According to ωB97X-D3(BJ), the gas-phase ligand exchange InCl3 + In(CH3)3 → In(CH3)Cl2 + In(CH3)2Cl has an interatomic distance R(In-C) of the newly created bond in the first product of 2.11 Å, a Mayer bond order between the newly bonded In and C atoms in the first product of 1.08, a Hirshfeld atomic charge of indium in product 1 of 0.64 e, a newly formed In–Cl bond distance in product 2 of 2.36 Å, a Mayer bond order (MBO) of the newly formed In–Cl bond in the second product of 0.92 and a q(In) (Hirshfeld, second product) of 0.62 e.